Simulation summary

r2SCAN gives the (010) surface of K2Mg3SiP4 [C222] a γ$_{surf}$ of 0.3 J/m2. r2SCAN predicts that the (1 0 0) facet of Cu$_{3}$Mg [Pmmn] has a γ$_{surf}$ of 1.3 J/m2. r2SCAN predicts that the (110) surface of CaRu4As12 [Im-3] has a γ$_{surf}$ of 1.1 J/m2. r2SCAN gives the (210) surface of Co14Al [P42/mnm] a γ$_{surf}$ of 2.3 J/m2. r2SCAN predicts that the (0 1 0) facet of Sn$_{2}$InRh$_{2}$ [Pmmn] has a γ$_{surf}$ of 0.9 J/m2. r2SCAN+U+rVV10 predicts that the (21$\bar{3}$0) facet of Mo$_{2}$Cs$_{3}$Cl$_{9}$ [P6$_{3}$/mmc] has a γ$_{surf}$ of 0.2 J/m2. r2SCAN predicts that the (10$\bar{1}$1) facet of Pd$_{2}$LiSb$_{2}$ [P$\bar{6}$m2] has a γ$_{surf}$ of 0.2 J/m2. r2SCAN predicts that the (1 3 1) facet of Zr$_{3}$GeO [Cmcm] has a γ$_{surf}$ of 1.7 J/m2. r2SCAN gives the (1 0 1) facet of SnBeAg$_{2}$S$_{4}$ [I$\bar{4}$] a γ$_{surf}$ of 0.4 J/m2. r2SCAN gives the (21$\bar{3}$0) facet of Zn$_{2}$Pd$_{3}$Ba [P6/mmm] a γ$_{surf}$ of 1.1 J/m2. r2SCAN gives the (0001) facet of Ti$_{2}$CH [R$\bar{3}$m] a γ$_{surf}$ of 1.4 J/m2. r2SCAN+U predicts that the (0 1 0) facet of VNdO$_{3}$ [P2$_{1}$/m] has a γ$_{surf}$ of 1.5 J/m2. r2SCAN predicts that the (1 0 2) facet of FeB-type CuLa (remark: perhaps lowered by a distortion) has a γ$_{surf}$ of 0.9 J/m2. r2SCAN gives the (0 1 1) facet of NbTaMnO$_{6}$ [P2$_{1}$2$_{1}$2] a γ$_{surf}$ of 1.1 J/m2. r2SCAN+U+rVV10 gives the (0 1 1) facet of VGaO$_{4}$ [Cmcm] a γ$_{surf}$ of 0.8 J/m2. r2SCAN+rVV10 predicts that the (0 1 3) facet of SrLaO$_{4}$ [Amm2] (remark: may be polar) has a γ$_{surf}$ of 0.7 J/m2. r2SCAN+rVV10 predicts that the (100) surface of NaPaO3 [Pm-3m] has a γ$_{surf}$ of 0.9 J/m2. r2SCAN+rVV10 predicts that the (10$\bar{1}$4) facet of InLa$_{2}$Te [R$\bar{3}$m] has a γ$_{surf}$ of 0.6 J/m2. r2SCAN gives the (2 1 0) facet of Bi$_{2}$TlO$_{6}$ [P4$_{2}$/mnm] a γ$_{surf}$ of 0.8 J/m2. r2SCAN predicts that the (100) surface of Sr3Rh2Sn7 [Cmmm] has a γ$_{surf}$ of 0.7 J/m2. r2SCAN gives the (111) surface of CoRh2O4 [Fd-3m] a γ$_{surf}$ of 1.5 J/m2. r2SCAN+rVV10 predicts that the (11$\bar{2}$0) facet of Sb$_{2}$TeSe$_{2}$ [R3m] has a γ$_{surf}$ of 0.5 J/m2. r2SCAN gives the ($\bar{1}$ 1 1) facet of PdGe$_{15}$Te$_{8}$Se$_{8}$ [P1] a γ$_{surf}$ of 0.4 J/m2. r2SCAN gives the (1 1 1) facet of Al$_{2}$Ta$_{3}$N [P4$_{1}$32] a γ$_{surf}$ of 2.4 J/m2. r2SCAN gives the (12-32) surface of Ca3TeO6 [R-3] a γ$_{surf}$ of 1.3 J/m2. r2SCAN predicts that the (1 1 1) facet of NiV [I4$_{1}$/amd] has a γ$_{surf}$ of 2.6 J/m2. r2SCAN predicts that the (2 1 0) facet of Pd$_{4}$SrTe$_{2}$ [P4$_{2}$/mnm] has a γ$_{surf}$ of 0.7 J/m2. r2SCAN predicts that the (0 0 1) facet of Tl$_{6}$Sr$_{5}$Na [Immm] has a γ$_{surf}$ of 0.5 J/m2. r2SCAN gives the (1 0 0) facet of GaNi$_{3}$Mn [C2/c] a γ$_{surf}$ of 1.8 J/m2. r2SCAN predicts that the (103) surface of ZrCuGe2 [P4/nmm] has a γ$_{surf}$ of 1.5 J/m2. r2SCAN predicts that the (20-1) surface of Cu3AsSe3S [Cm] has a γ$_{surf}$ of 0.3 J/m2. r2SCAN+U predicts that the (100) surface of K2Mn3F8 [Cmmm] has a γ$_{surf}$ of 0.4 J/m2.